According to PET-MAD-S 1.6 (machine-learned potential), Ba4As5P7 [P1] has an atomic volume of 26.9 Å³ per atom.
At the rVV10 level, ZrVSe4 [C2/m] shows a formation enthalpy of -0.92 eV per atom.
According to r2SCAN+D3(BJ), Hg3GeS4 [P1] (remark: without LO-TO splitting) has a maximum zone-center phonon frequency (no LO-TO splitting) of 398 cm-1.
At the DSH level, AlIn3Ge2S2 [C2] shows a calculated smallest direct gap of 1.095 eV.
At the PBEsol level, Li2SnGeSe2S2 [Cm] shows an atomic volume of 21.8 Å³ per atom.
At the r2SCAN level, V5Al [Cmmm] (15 GPa) shows an atomic volume of 12.6 Å³ per atom.
At the r2SCAN level, HfZr4Cu [P4/mmm] shows a lattice constant a of 3.201 angstrom, a lattice constant c of 12.39 angstrom, a density of 7.939 g/cc, an average nearest-neighbor distance ⟨dNN⟩ of 3.013 angstrom and a mean Cu–neighbor distance (12 nearest neighbors) of 2.962 angstrom.
At the r2SCAN+rVV10 level, ScZrRu2 [P4/mmm] shows an atomic volume of 16.7 Å³ per atom.
At the LAK level, NaLiZrSe3 [C2/m] (remark: doubtful: it includes the strain energy of another functional's geometry) shows a formation enthalpy of -1.48 eV per atom.
At the r2SCAN+D3(BJ) level, In4SnO8 [C2/m] shows a calculated VBM–CBM gap of 1.94 eV.
At the HSE06 level, KAgZn3O4 [Cm] (+2.4% biaxial strain in the (010) plane, other dimensions held) (remark: without LO-TO splitting) shows a maximum zone-center phonon frequency (no LO-TO splitting) of 567 cm-1.
At the r2SCAN+rVV10 level, Ba3GeO5 [P-43m] shows an atomic volume of 18.9 Å³ per atom.